DFT results

Q: What does HSE06 with 40% exact exchange give for Au1 K1 Te1 in P63/mmc, hexagonal (share: 40)?
A: The HSE06 band gap with 40% exact exchange is 0.57 eV.